K3NaBa2Sn2O8 in P1 by PBEsol → mean distance from Na to its 5 nearest neighbours 2.572 Å